DFT results

Rb2BaCrI6 in P21 / r2SCAN+rVV10 / E_f -1.4 eV/atom
La2CuTiO6 in No. 14 / DFT-r2SCAN / largest atom-resolved magnetic moment 0.67 μ_B / saturation magnetization 0.00 T / lowest energy among non-FM spin configurations, referenced to FM -5 meV per magnetic atom
Cl2·H2O in No. 4 / DFT-r2SCAN / calculated min. direct gap 3.05 eV
Ga3SbTe3 in No. 8 / r2SCAN+rVV10 / calculated band gap 0.4 eV